First-principles data

Crystal & Symmetry & Method & Result \\
\hline
Na2Si3O7 & P2_1/c, No. 14 & r2SCAN & electron effective mass in a direction tilted 9 degrees from the a axis 0.51 m_0; conduction-band effective mass normal to that direction 0.53 m_0 \\
TaLaN3 & C2/m, No. 12 & r2SCAN & electron effective mass at 7° from the normal to the ab plane 2.4 m_0; conduction-band effective mass normal to that direction 0.95 m_0 \\
HfLiRbO3 & Cmcm, No. 63 & r2SCAN & m_e* along c 0.47 m_0; electron effective mass along the a axis 0.74 m_0 \\
α-Na2B12H12 & - & r2SCAN & electron effective mass along b 0.54 m_0; effective electron mass at 17° to the a* axis 0.55 m_0; effective mass of electrons at an angle of 17° to the crystallographic c axis 0.59 m_0 \\
Nd2HfS5 & Pnma & r2SCAN & electron effective mass along b 0.50 m_0; electron effective mass along the a axis 0.69 m_0; m_e* along c 0.75 m_0 \\
Li2MnVP2O10H2 & P-1, No. 2 & r²SCAN+U & electron m* at 11° relative to [111] 15 m_0 \\
CdCu2SiTeSe3 & Cm, No. 8 & r2SCAN & effective electron mass along c* 0.12 m_0; electron effective mass along b 0.12 m_0; electron effective mass along the a axis 0.13 m_0 \\
C7H3Br2NO & P-1 & r²SCAN+rVV10 & electron m* at 18° relative to [1−10] 4.1 m_0; electron m* at 12° relative to [11−1] 6.3 m_0; electron m* at 18° relative to [101] 19 m_0 \\